First-principles data

Q: What does BLYP give for ordered In0.875Al0.125P0.75Sb0.25 (space group Pm)?
A: The formation enthalpy is -0.3 eV atom⁻¹.